DFT results

AuInS2, ultrathin sheet by WC → calculated band gap 0.00 eV
Sb2Se2Te in R-3m, +2% biaxial strain in the (0001) plane by GW (G₀W₀@PBE) → calculated band gap 0.27 eV
Co2AlPb2 in P-3m1 by PBE → calculated band gap 0.00 eV
cadmium diarsenide in I4122 by PBE0 → calculated band gap 1.75 eV [lab value: band gap = 1.0 eV (approximate value, crystalline)]